DFT results

the aqueous oxidation of the Si-Si bond of SiHF2-SiH3 (a cluster model of silicon) by H2O2 with F⁻, 3 further explicit waters, etchant at 1 mol/L, its parts already together, multistep oxidation; r2SCAN-D4/SMD//B3LYP-D4 (remark: this method missed its lab check; the change with temperature is unreliable); log₁₀(k_TST/s⁻¹) per bond (80 °C, [preassociated etchant] = 1 M) 7.2
oxidation of the Si–C bond in low-k OSG (modeled as a Si(OSiH3)2(OH)-CH3 cluster) by H2SO5 in water, 1 mol dm⁻³ preassociated etchant, 3 further water molecules treated explicitly, oxidation in more than one elementary step; r2SCAN-D4/SMD//B3LYP-D4 (remark: this method missed its lab check; the change with temperature is unreliable; B3LYP-D4 and ωB97M-V disagree, so the saddle may be misplaced); log₁₀(k_TST/s⁻¹) per bond (80 °C, [preassociated etchant] = 1 M) -5.2; log₁₀(k_TST/s⁻¹) per bond (130 °C, [preassociated etchant] = 1 M) -4.3